Computed values

HSE06 (partly with r2SCAN force constants) + T-matrix predicts that Ti(i) in AlN (q = +2, 2 unpaired spins) (remark: not checked against measurements; the defect's scattering is probably a little low; a charged defect's resonance can depend on the cell's size; leaves out scattering by the defect's spin or reorientation) has a frequency of the lowest phonon-scattering resonance, sharp or broad, determined from scattering phase shifts of 4.5 THz.

r2SCAN predicts that an In atom (bonded to 5 O; 3.60 Å from the defect) at interstitial H (charge -1; as a hydroxyl; nearest metals Zn at 2.3 Å, Zn at 2.6 Å, In at 2.7 Å, In at 2.7 Å and In at 3.0 Å) in amorphous indium zinc oxide with an atomic In:Zn ratio of 5:1 (remark: such values missed their lab check, which had only other elements; a learned potential made the glass; it may ionize in a larger cell; metals trap two of the electrons, and in HSE06 such forms are almost never as stable as charge +1; includes a lasting rearrangement of the glass) has a ¹¹⁵In quadrupolar coupling constant C_Q of 147 MHz and a quadrupole asymmetry parameter η of 0.30.

r2SCAN on HSE06 geometries predicts that S(C) in cubic diamond (C) (charge +1, spin 1/2, about C3v symmetry, nucleus: C with 4 C at 1.54 to 1.56 Å, 2.94 Å from the atom with the most spin, mean of 3 alike) has an atomic spin population (Voronoi partitioning) of 0.008 electrons.

PBE0-D3(BJ)//ωB97X-D3(BJ) gives the reactant complex of the gas-phase abstraction Ru(cymene)(chd) + OH → Ru(cyclo[C(CH(CH2)(CH3))CHCHC(CH3)CHCH])(chd) + H2O (doublet; chd: 1,3-cyclohexadiene, cymene: p-cymene) (remark: not checked against measurements) a H − H(separated reactants) at 298 K of -122.0 kJ/mol.

PBEsol gives randomly distributed W_Ta substitutional defects in Ta [#229] (defect-to-lattice-site ratio 25.0:100) a density of 17.8 g/cc and a volumetric strain with respect to the ideal crystal with an equal number of sites (error bar of at least 0.5 percentage points) of -3.3 %.

ωB97X-D3(BJ) predicts that the reactant-side complex (gas-phase ligand exchange, GeH(CH3)3 + Al(CH3)3 → Ge(CH3)4 + AlH(CH3)2) (S = 0) has a Ge–H distance (bond broken in the reaction) of 1.57 angstrom, a Mayer bond order for the germanium–hydrogen bond that undergoes cleavage in the reaction of 0.73, an Al–C distance (bond broken in the reaction) of 1.97 angstrom, a Mayer bond order for the aluminum–carbon bond that undergoes cleavage in the reaction of 1.03, a Ge–C separation for the bond created by the reaction of 3.62 angstrom and a Mayer bond order (MBO) of the Ge–C bond created during the reaction of 0.00.

r2SCAN predicts that an ordered alloy with N on 1 of 16 Si sites in Si [Fd-3m] (neutral Si15N cell of symmetry R3m, in tension along [111], other stresses relaxed) (remark: run without spin, though a magnetic state lies lower at the highest stress; the cell distorts with no load, and only one orientation of that was followed) has a volume change at 15% tensile strain of 11.7 %, a volume change at 17.5% tensile strain of 13.8 % and a volume change at 20% tensile strain of 15.8 %.

r2SCAN with a full core hole gives an O atom (neighbours Ga at 1.85 Å (which has 5 O), Ga at 1.89 Å (5 O), In at 2.28 Å (5 O)) in amorphous indium gallium oxide with an atomic In:Ga ratio of 1:2 (defect-free, melt-quenched sample 3, broadened by 1 eV, energy scale aligned to the experimental peak of ZnO) (remark: not checked against measurements; a learned potential made the glass) an O K-edge XANES peak height (absolute cross section, peak 1 of 4) of 1.03 Mb, a maximum cross-section σ_max of O K-edge absorption peak 2 of 4 of 1.41 Mb, an O K-edge absorption cross section at the 3rd of 4 peaks of 0.74 Mb and an O K-edge XAS peak cross-section (peak 4 of 4) of 0.47 Mb.

RPBE on r2SCAN geometries gives an Nb atom dissolved interstitially in amorphous Ta50Si20N30 (largest interstitial voids as initial sites, relaxed, arithmetic mean over sites) (remark: not checked against measurements; a learned potential made the glass; an estimate, as the glass settled further at some sites) a solution energy with respect to elemental bulk Nb of 0.08 eV.

optB88-vdW//rev-vdW-DF2 gives the reaction Rh(C2H4)2(Cp)* → Rh(C2H4)2* + (Cp)* on Rh(211) precovered with 7.3 CO per nm² (lateral cell area: 1.78 nm²) (remark: the same calculation in rev-vdW-DF2 missed its lab check on clean surfaces' barriers; only an estimate, as no saddle converged; the top lies below the separated reactants or products) a transition-state energy relative to the gas-phase reactant of -1.50 eV.

r2SCAN+rVV10 gives acetic acid adsorbed on hydroxylated tetragonal SrTiO3(001), SrO-ended, with 3.3 OH that bridge two Sr and 3.3 lattice OH per nm² (coverage 0.83 per nm², reacted: split into C2H3O2 (on Sr) and H (on O), 1 O-H bond opened) (remark: not checked against measurements; the real surface's reconstruction is left out; the surface is metastable, as it has a lower form; other products may be lower) a reactive adsorption energy from the gas (negative if exothermic) of -2.16 eV.

ωB97M-V//ωB97X-D3(BJ) gives the gas-phase dissociative electron attachment e⁻ + CoCp(CO)(OH2) → CoCp(OH2)⁻ (rearranged) + CO (remark: not checked against measurements; a ground state's spin is unsure) a 0 K thermochemical threshold energy of -0.11 eV.

RPBE on r2SCAN geometries predicts that Cr(W) in W2C [#162] (chemical potentials bounded by the elemental phases or spontaneous vacancy formation, competing compounds not considered) (remark: not checked against measurements) has a defect formation energy of dissolved Cr, W-rich chemical potentials, bulk Cr reference of -0.07 eV and a defect formation energy of dissolved Cr, C-rich chemical potentials, bulk Cr reference of -0.12 eV.

optB88-vdW//rev-vdW-DF2 predicts that the reaction H2* → 2 H* on Ru(10-15) precovered with 3.0 tmm per nm² (1.35 nm² cell, tmm: trimethylenemethane) (remark: the same calculation in rev-vdW-DF2 missed its lab check on clean surfaces' barriers; the search may have missed a lower arrangement of the layer; no saddle was found on the path) has a peak energy of the proposed reaction pathway with respect to the adsorbed reactant of 0.09 eV, a proposed-path peak energy vs. separately adsorbed products of 0.73 eV, a peak energy of the proposed reaction pathway with respect to the gaseous reactant of -0.20 eV and an E_top − E_top(clean surface) for the proposed reaction path, both vs. gas phase of 0.23 eV.

r2SCAN predicts that the P(Ge)–Y(Ge) center in hexagonal GeO2 (charge 0, C1 symmetry, local vibrational mode: the 6th highest of 9, in a phonon gap) (remark: its lab check passed, but had no case like this) has an ω_harm of 660 cm⁻¹ and a harmonic wavenumber after ¹⁶O → ¹⁸O isotopic substitution of one oxygen atom 1.56 Å from the defect's phosphorus of 648 cm⁻¹.

PBEsol on r2SCAN+rVV10 geometries gives a short-circuited Ru(0001)/HfO2(111)/Ru(0001) capacitor with a polar Pca2_1 film (6 cation planes thick, hcp Ru strained to fit the film, abrupt single-domain model, polarization counted from cubic fluorite, with 1/2 O removed and 1/2 N added for each outermost cation at its top interface) (remark: not checked against measurements; such voltages were far off in lab checks, mostly with the wrong sign) a built-in voltage Vbi (top minus bottom electron barrier, D = 0) of -0.18 V.

PBEsol predicts that an isolated Cl adatom on Ag(100) (remark: the same calculation in r2SCAN+rVV10 missed its lab check on barriers) has a lowest-barrier direction's hop activation energy of 0.142 eV.

r2SCAN gives the As(Ga)–Si(Ga) center in GaAs (charge +1, atom: Ga with 4 As at 2.43 to 2.49 Å, 4.0 Å from the defect) a ground-state partial charge on gallium from Bader analysis of 0.67 e and a change in Ga Bader charge relative to the perfect crystal of 0.00 e.

harmonic transition-state theory on RPBE//rev-vdW-DF2 predicts that the reaction CH3N(CH)CH2* → CH3NCH2* + CH* on Al-terminated NiAl(100) has a log10(kf/s⁻¹) at 200 °C of 3.5, a log10(kf/s⁻¹) at 300 °C of 5.4, a log10(kf/s⁻¹) at 400 °C of 6.7 and a log10 of the site-normalized backward rate constant in s⁻¹ at unit coverages, 300 °C of -2.0.

PBEsol on rescaled r2SCAN geometries predicts that Br trapped at a vacancy of Ru in RuAl [Pm-3m] (Br next to 8 Al and 6 Ru, including the vacancy's formation, Br taken from HBr with release of H2, removed Ru referred to the pure element) (remark: not checked against measurements) has a heat of solution without zero-point correction of 3.61 eV and an energy of dissolution (r2SCAN ZPVE included) of 3.60 eV.

BEEF-vdW on rescaled rev-vdW-DF2 geometries predicts that inward diffusion of B on Si/Ti-terminated TiSi2 (C54) (131) (axes a < b < c, 1.4 B atoms/nm², from its most stable site up to 2.15 Å deep to that 2.15 to 4.3 Å deep) (remark: not checked against measurements; the saddle leads to a state with a displaced host atom) has an overall activation energy (no ZPE) of 1.23 eV.

HSE06 predicts that Si(i) in rhombohedral Bi2Se3 [#166] (remark: a lower state may be missing; spin-orbit coupling matters here, and is left out; this method missed its lab check) has a transition level ε(+2/+4) measured from the VBM of 0.67 eV and a transition level ε(+2/+4) measured down from the CBM of 0.17 eV.

r2SCAN+rVV10//rev-vdW-DF2 predicts that solid Y(hmds)(C10H9)2 (C10H9 has SMILES Cc1cc2cccc[c-]2c1) (hypothetical molecular crystal, P21/c, primitive cell containing 4 f.u., structure prototype: the Gd analog) (remark: the same calculation in rev-vdW-DF2 missed its lab check on differences between like compounds) has a sublimation energy excluding zero-point and thermal contributions of 151.5 kJ/mol and an enthalpy of sublimation at 298 K, estimated as the static sublimation energy minus 2RT of 146.6 kJ/mol.

HSE06-D3(BJ)//r2SCAN+rVV10 gives the reaction N2H4 → NHNH2* + H* (dissociative adsorption) on clean amorphous InGaZnO4 surface (lateral cell size 1.16 nm²) (remark: not checked against measurements; one patch of a glass that a learned potential made) an adsorption energy E_ads of the reactant (negative = exothermic) of -2.07 eV, a ΔE_rxn (separated reactants → product) of -1.22 eV and a reaction energy from the separated reactants to the product, at the best site found of -1.92 eV.